At the transition-state theory on ωB97M-V//r²SCAN+rVV10 level, the reaction O-SiHCl2* + H2O → O-SiHCl(OH)* + HCl (co-reactant's ligand exchange; following O-H* + SiHCl3 → O-SiHCl2* + HCl; the grafted Si is bonded to one O of the surface) on α-cristobalite SiO2(101) with single silanols (one OH per surface Si) at 4.9 per nm² (surface cell area 1.63 nm²) (remark: r2SCAN+rVV10 missed its lab check on barriers) shows a log10(rate/s⁻¹) per free site from the gas at 1 Torr, 100 °C of 2.6, a log10(rate/s⁻¹) per free site from the gas at 1 Torr, 200 °C of 2.4, a log10(rate/s⁻¹) per free site from the gas at 1 Torr, 300 °C of 2.3, a log10(rate/s⁻¹) per free site from the gas at 1 Torr, 400 °C of 2.2, a log10 of the rate coefficient in s⁻¹ for crossing the barrier out of the adsorbed state at 100 °C of 6.5 and a log10 of the rate coefficient in s⁻¹ for crossing the barrier out of the adsorbed state at 200 °C of 7.7. According to transition-state theory on HSE06-D3(BJ)//r²SCAN+rVV10, the reaction N2H4(g) + H* → N2H3* + H2(g) (exchange with a surface group; the molecule's H atom bonds to the surface group's H atom, and the rest of the molecule stays on the surface) at a surface Ga atom on GaN(11-20), otherwise clean (1.14 nm² surface cell) (remark: not checked against measurements) has a log10(r/s⁻¹) per free site from the gas at 1 Torr and 700 °C of 2.5, a log10(r/s⁻¹) per free site from the gas at 1 Torr and 900 °C of 2.4, a log10(r/s⁻¹) per free site from the gas at 1 Torr and 1100 °C of 2.3, a common logarithm of the rate coefficient in s⁻¹ for reaction from the adsorbed state at T = 700 °C of 4.3, a common logarithm of the rate coefficient in s⁻¹ for reaction from the adsorbed state at T = 900 °C of 5.8 and a common logarithm of the rate coefficient in s⁻¹ for reaction from the adsorbed state at T = 1100 °C of 6.8. At the transition-state theory on rev-vdW-DF2//r²SCAN+rVV10 level, the reaction Zn(C2H5)2(g) → ZnC2H5* + C2H5* (dissociative adsorption) at two atoms of one trimer (bare As and bare As) on clean InAs(111)B-(2×2) surface (surface cell area 1.92 nm²) (remark: r2SCAN+rVV10 missed its lab check on barriers) shows a log10(rate/s⁻¹) per free site from the gas at 1 Torr, 400 °C of -2.1, a log10(rate/s⁻¹) per free site from the gas at 1 Torr, 550 °C of -1.6, a log10(rate/s⁻¹) per free site from the gas at 1 Torr, 700 °C of -1.2, a log10 of the rate coefficient in s⁻¹ for crossing the barrier out of the adsorbed state at 400 °C of 6.7, a log10 of the rate coefficient in s⁻¹ for crossing the barrier out of the adsorbed state at 550 °C of 7.7 and a log10 of the rate coefficient in s⁻¹ for crossing the barrier out of the adsorbed state at 700 °C of 8.5. At the transition-state theory on ωB97M-V//r²SCAN+rVV10 with a CCSD(T) cluster correction level, the reaction Ga(CH3)3(g) + H* → Ga(CH3)2* + CH4(g) (exchange with a surface group; the two bonds swap partners) at a surface Ge atom on H-covered Ge(111) (1.25 nm² cell) (remark: not checked against measurements) shows a log10(rate/s⁻¹) per free site from the gas at 1 Torr, 300 °C of -7.1, a log10(rate/s⁻¹) per free site from the gas at 1 Torr, 400 °C of -6.0, a log10(rate/s⁻¹) per free site from the gas at 1 Torr, 500 °C of -5.1, a log10 of the rate coefficient in s⁻¹ for crossing the barrier out of the adsorbed state at 300 °C of 1.5, a log10 of the rate coefficient in s⁻¹ for crossing the barrier out of the adsorbed state at 400 °C of 3.0 and a log10 of the rate coefficient in s⁻¹ for crossing the barrier out of the adsorbed state at 500 °C of 4.2. According to transition-state theory on rev-vdW-DF2//r²SCAN+rVV10, the etch step (*N)2(*NH)Si(OH) + H2O(g) → (*N)(*NH)Si(OH)2 + *NH (H2O breaking the Si-N back bond (to *N)) on amorphous Si3N4 with 4.3 NH2 and 4.3 NH per nm² (at the Si that starts bonded to O at 1.64, N at 1.71, N at 1.79 and N at 1.86 Å, whose 1.86 Å bond breaks, 1.16 nm² cell) (remark: r2SCAN+rVV10 missed its lab check on barriers; a higher saddle may lie on the way; its edge-sharing tetrahedra may be unusually reactive; one patch of a glass that a learned potential made; one site of one small amorphous model; the surface is metastable, as it has a lower form) has a log10(r/s⁻¹) for barrier crossing per vacant site from the gas at 1 Torr and 250 °C of -6.7, a log10(r/s⁻¹) for barrier crossing per vacant site from the gas at 1 Torr and 600 °C of -3.2, a common logarithm of the rate coefficient in s⁻¹ for crossing the barrier from the adsorbed state at 25 °C of -14.1, a common logarithm of the rate coefficient in s⁻¹ for crossing the barrier from the adsorbed state at 250 °C of -2.9 and a common logarithm of the rate coefficient in s⁻¹ for crossing the barrier from the adsorbed state at 600 °C of 3.0. At the transition-state theory on RPBE//r²SCAN+rVV10 level, the etch step (*Si)3SiCl + NH3(g) → (*Si)3Si(NH2) + HCl(g) (NH3 replacing Cl) on (111) surface of silicon with every outermost atom terminated by a single chlorine atom (1.15 nm² supercell) (remark: r2SCAN+rVV10 missed its lab check on barriers) shows a log10(r/s⁻¹) for barrier crossing per vacant site from the gas at 1 Torr and 25 °C of -25.6, a log10(r/s⁻¹) for barrier crossing per vacant site from the gas at 1 Torr and 250 °C of -14.1 and a log10(r/s⁻¹) for barrier crossing per vacant site from the gas at 1 Torr and 600 °C of -7.8. According to transition-state theory on rev-vdW-DF2//r²SCAN+rVV10, the reaction NH3(g) → NH2* + H* (dissociative adsorption) at the two atoms of one dimer (bare C and bare C) on otherwise H-saturated diamond(001)-2×1 slab (surface cell area 1.01 nm²) (remark: r2SCAN+rVV10 missed its lab check on barriers) has a log10(rate/s⁻¹) per free site from the gas at 1 Torr, 700 °C of 0.6, a log10(rate/s⁻¹) per free site from the gas at 1 Torr, 900 °C of 1.0 and a log10(rate/s⁻¹) per free site from the gas at 1 Torr, 1100 °C of 1.3. According to transition-state theory on HSE06-D3(BJ)//r²SCAN+rVV10, the reaction O-Zr(C5H5)(NMe2)2* + H2O → O-Zr(C5H5)(NMe2)(OH)* + HNMe2 (co-reactant's ligand exchange; following O-H* + ZrCp(NMe2)3 → O-Zr(C5H5)(NMe2)2* + HNMe2; the grafted Zr is bonded to two O and one OH of the surface) on hydroxylated monoclinic HfO2 (001) with a bridging OH density of 7.6 nm⁻² (1.06 nm² surface cell) (remark: r2SCAN+rVV10 missed its lab check on barriers; a higher saddle may lie on the way; the barrier may be largely the molecule's release from another site) has a log10(r/s⁻¹) per free site from the gas at 1 Torr and 100 °C of 1.8, a log10(r/s⁻¹) per free site from the gas at 1 Torr and 200 °C of 1.9, a log10(r/s⁻¹) per free site from the gas at 1 Torr and 300 °C of 1.9, a log10(r/s⁻¹) per free site from the gas at 1 Torr and 400 °C of 2.0, a common logarithm of the rate coefficient in s⁻¹ for reaction from the adsorbed state at T = 100 °C of 2.2 and a common logarithm of the rate coefficient in s⁻¹ for reaction from the adsorbed state at T = 200 °C of 4.5. According to transition-state theory on HSE06-D3(BJ)//r²SCAN+rVV10, the ligand transfer F* + SiHCl(CH3)2 → Cl* + SiHF(CH3)2, which hands Cl to a top Ga atom (originally bonded to 5 F) on amorphous GaF3 (surface unit cell of 1.39 nm²) (remark: r2SCAN+rVV10 missed its lab check on barriers; one site of one small amorphous model) has a log10(rate/s⁻¹) per free site, from the gas at 1 Torr and 150 °C of 2.8, a log10(rate/s⁻¹) per free site, from the gas at 1 Torr and 250 °C of 2.3, a log10(rate/s⁻¹) per free site, from the gas at 1 Torr and 350 °C of 2.0, a log10 of the unimolecular rate constant in s⁻¹ at 150 °C, adsorbed state to transition state of 9.2, a log10 of the unimolecular rate constant in s⁻¹ at 250 °C, adsorbed state to transition state of 9.8 and a log10 of the unimolecular rate constant in s⁻¹ at 350 °C, adsorbed state to transition state of 10.2. At the transition-state theory on r²SCAN+rVV10 level, the reaction Ga(CH3)3(g) → Ga(CH3)2* + CH3* (dissociative adsorption; Ga(CH3)2 goes to the Sb atom and CH3 to the Ga atom) at two bonded surface atoms (bare Ga and bare Sb) on clean GaAs(110) (1.35 nm² cell) (remark: this method missed its lab check on barriers) shows a log10(rate/s⁻¹) per free site from the gas at 1 Torr, 400 °C of 3.7, a log10(rate/s⁻¹) per free site from the gas at 1 Torr, 550 °C of 3.0, a log10(rate/s⁻¹) per free site from the gas at 1 Torr, 700 °C of 2.5, a log10 of the rate coefficient in s⁻¹ for crossing the barrier out of the adsorbed state at 400 °C of 10.9, a log10 of the rate coefficient in s⁻¹ for crossing the barrier out of the adsorbed state at 550 °C of 11.2 and a log10 of the rate coefficient in s⁻¹ for crossing the barrier out of the adsorbed state at 700 °C of 11.4. According to transition-state theory on r²SCAN+rVV10, the etch step CH2F2(g) → CH2F (on 1 Ge) + F (on 1 Si) (CH2F2 breaking its C-F bond) on adsorbate-free Si0.5Ge0.5(100)-p(2×2) (buckled dimers) (1.22 nm² supercell) (remark: not checked against measurements; one random arrangement of the alloy) has a log10(r/s⁻¹) for barrier crossing per vacant site from the gas at 1 Torr and 25 °C of 1.9, a log10(r/s⁻¹) for barrier crossing per vacant site from the gas at 1 Torr and 250 °C of 1.7, a log10(r/s⁻¹) for barrier crossing per vacant site from the gas at 1 Torr and 600 °C of 1.9, a common logarithm of the rate coefficient in s⁻¹ for crossing the barrier from the adsorbed state at 25 °C of 7.9, a common logarithm of the rate coefficient in s⁻¹ for crossing the barrier from the adsorbed state at 250 °C of 9.4 and a common logarithm of the rate coefficient in s⁻¹ for crossing the barrier from the adsorbed state at 600 °C of 10.2. At the transition-state theory on HSE06-D3(BJ)//r²SCAN+rVV10 level, the reaction NH3 → NH2* + H* (dissociative adsorption) on bare (001) surface of monoclinic WO3 (surface cell area 1.08 nm²) (remark: r2SCAN+rVV10 missed its lab check on barriers; the saddle may be that of another motion) shows a log10(rate/s⁻¹) per free site from the gas at 1 Torr, 400 °C of -4.1, a log10 of the rate coefficient in s⁻¹ for crossing the barrier out of the adsorbed state at 100 °C of -15.2, a log10 of the rate coefficient in s⁻¹ for crossing the barrier out of the adsorbed state at 200 °C of -9.2, a log10 of the rate coefficient in s⁻¹ for crossing the barrier out of the adsorbed state at 300 °C of -5.3 and a log10 of the rate coefficient in s⁻¹ for crossing the barrier out of the adsorbed state at 400 °C of -2.5. At the transition-state theory on RPBE//r²SCAN+rVV10 level, the reaction NH3(g) → NH2* + H* (dissociative adsorption; NH2 goes to the In atom and H to the P atom) at two bonded surface atoms (bare In and bare P) on clean InP(110) (1.47 nm² cell) (remark: r2SCAN+rVV10 missed its lab check on barriers) shows a log10(r/s⁻¹) per free site from the gas at 1 Torr and 400 °C of -6.7, a log10(r/s⁻¹) per free site from the gas at 1 Torr and 550 °C of -5.0, a log10(r/s⁻¹) per free site from the gas at 1 Torr and 700 °C of -3.8, a common logarithm of the rate coefficient in s⁻¹ for reaction from the adsorbed state at T = 400 °C of -1.2, a common logarithm of the rate coefficient in s⁻¹ for reaction from the adsorbed state at T = 550 °C of 1.3 and a common logarithm of the rate coefficient in s⁻¹ for reaction from the adsorbed state at T = 700 °C of 3.0. According to transition-state theory on rev-vdW-DF2//r²SCAN+rVV10, the etch step (*N)(*O)2Si(NH2) + HF(g) → (*N)(*O)2SiF + NH3(g) (HF replacing NH2, with a neighbouring group of the surface as the proton's relay) on amorphous Si2N2O with 1.7 NH2, 3.4 OH and 3.4 NH per nm² (at the Si that starts bonded to O at 1.63, O at 1.64, N at 1.71 and N at 1.72 Å, whose 1.71 Å bond breaks, 1.18 nm² cell) (remark: r2SCAN+rVV10 missed its lab check on barriers; its edge-sharing tetrahedra may be unusually reactive; one patch of a glass that a learned potential made; one site of one small amorphous model; the surface is metastable, as it has a lower form) has a log10(r/s⁻¹) for barrier crossing per vacant site from the gas at 1 Torr and 250 °C of 2.2, a log10(r/s⁻¹) for barrier crossing per vacant site from the gas at 1 Torr and 600 °C of 1.5, a common logarithm of the rate coefficient in s⁻¹ for crossing the barrier from the adsorbed state at 25 °C of -1.2, a common logarithm of the rate coefficient in s⁻¹ for crossing the barrier from the adsorbed state at 250 °C of 4.2 and a common logarithm of the rate coefficient in s⁻¹ for crossing the barrier from the adsorbed state at 600 °C of 7.0. According to transition-state theory on RPBE//r²SCAN+rVV10, the ligand transfer O* + SO2Cl2 → O-SO2Cl* + Cl*, which hands Cl to a top Sc atom (originally bonded to 5 O) on Sc2O3 (bixbyite), (111) surface, no adsorbates (surface unit cell of 1.67 nm²) (remark: not checked against measurements; the ligand ends on another atom) has a log10(rate/s⁻¹) per free site, from the gas at 1 Torr and 150 °C of -12.9, a log10(rate/s⁻¹) per free site, from the gas at 1 Torr and 250 °C of -10.4 and a log10(rate/s⁻¹) per free site, from the gas at 1 Torr and 350 °C of -8.7. At the transition-state theory on RPBE//r²SCAN+rVV10 level, the reaction O-H* + TiCl4 → O-TiCl3* + HCl (first ligand exchange) on TiN(111) with a complete O layer at the next N layer's sites and H on 1/3 of the O (surface cell area 0.93 nm²) (remark: r2SCAN+rVV10 missed its lab check on barriers; a structure isn't fully relaxed) shows a log10(rate/s⁻¹) per free site from the gas at 1 Torr, 200 °C of -8.8, a log10(rate/s⁻¹) per free site from the gas at 1 Torr, 300 °C of -7.0 and a log10(rate/s⁻¹) per free site from the gas at 1 Torr, 400 °C of -5.8.